Simulation summary

CdSe$_3$TeZn$_3$ (No. 160); SOGGA (remark: doubtful: it includes the strain energy of another functional's geometry); E$_{form}$: -0.5 eV per atom
HfAuMn intermetallic (No. 107); TM (remark: not the ground state; doubtful: it includes the strain energy of another functional's geometry); E$_{form}$: -0.2 eV per atom
ZnAg2SnS4 (I222); DFT-r2SCAN; E$_{form}$: -0.4 eV per atom
calcium tin sulfide (CaSnS$_2$) (No. 129), starting structure Pmn2_1; DFT-r2SCAN; E$_{form}$: -1.4 eV per atom